1. orthorhombic Ag6Au2In (space group Immm, no. 71): HSE06 density of states within about 0.2 eV of the Fermi level 0.226 states/eV per atom
2. Sn4GeS4Se6 (space group P3m1): MACE-MPA-0+D3(BJ) (machine-learned potential) (remark: without LO-TO splitting) top optical phonon 322 cm-1
3. orthorhombic AgC6F5 (space group Cmcm, no. 63), shear strain of +2.25% between the [001] and [100] directions: LDA hole mass (harmonic mean over directions) 1.052 m_e
4. VNi7Ge2 (space group I4/mmm): MACE-MPA-0 (machine-learned potential) volume 13 Å³/atom
5. orthorhombic LaO3 (space group Cmcm, no. 63): PBEsol energy of formation -2.2 eV/atom
6. monoclinic Ta2PdS6 (space group C2/m, no. 12), ε_biax = +0.75% in the (001) plane: r2SCAN+D3(BJ) density of states within about 0.2 eV of the Fermi level 0.076 states/eV per atom, energy relative to the unstrained cell 0.788 meV/atom, mean in-plane stress, positive in tension 0.944 GPa
7. monoclinic HfTa2VS8 (space group P2/m, no. 10): r2SCAN+D3(BJ) energy of formation -1.4 eV/atom
8. rhombohedral BaNbP2 (space group R-3m, no. 166): r2SCAN energy of formation -0.9 eV/atom